Calculated properties

Compound, Symmetry, Functional, Mean electron effective mass [electron masses]
SnSi5C6, P31m, GGA-PBE, 0.40